Computed values

Si(100)-(2×1) with the dangling bond of each dimer atom saturated by H, band of the bend of SiH bonded to three Si (2 modes per cell) at the reacting site before the step Si-H* + HfCl4 → Si-HfCl3* + HCl, A_cell = 1.2 nm² by r2SCAN+rVV10 => lowest harmonic frequency in the band 613 1/cm, harmonic wave number of the uppermost mode in the band 621 1/cm
alpha-cristobalite SiO2 (101) surface carrying 4.9 × 10¹⁴ single silanols/cm², band of the Si-O stretch of OH bonded to Si (mixed with the motion of the slab's own bonds; bend of OH bonded to Si; 2 modes per cell) at the reacting site after the step O-H* + SiH2I2 → O-SiH2I* + HI, A_cell = 1.6 nm² by r2SCAN+rVV10 (remark: such values missed their lab check in r2SCAN+rVV10; the product may have lower forms) => lowest harmonic frequency in the band 942 1/cm, harmonic wave number of the uppermost mode in the band 962 1/cm, band position in the harmonic approximation with the electric vector perpendicular to the surface 947 1/cm, harmonic wavenumber for an electric field parallel to the surface 952 1/cm